First-principles data

wurtzite AlN (P63mc, no. 186), Fe_Al defect, charge +1, spin 2, about C3v symmetry, nucleus: Al with 4 N at 1.87 to 1.95 Å, 3.12 Å from the atom with the most spin, mean of 3 alike / HSE06 hybrid DFT (remark: the isotropic part lacks core polarization) / principal ²⁷Al hyperfine value (smallest in size): 4.07 MHz / principal ²⁷Al hyperfine value (middle in size): 4.46 MHz / principal ²⁷Al hyperfine value (largest in size): 6.45 MHz